[HSE06-D3(BJ)//r2SCAN+rVV10 with a ωB97M-V cluster correction] OH-terminated α-cristobalite SiO2(101), 4.9 single SiOH/nm², reaction O-WCl4* + H2 → O-WHCl3* + HCl (co-reactant's ligand exchange; following O-H* + WCl5 → O-WCl4* + HCl; the grafted W is bonded to one O and one OH of the surface), surface cell area 1.63 nm² (remark: not checked against measurements): reactant adsorption energy (negative if bound) = -0.11 eV, E_rxn (separated products vs. separated reactants) = 0.83 eV, reaction energy from separated reactants to adsorbed products, before desorption = 0.58 eV, desorption energy of the gaseous product = 0.25 eV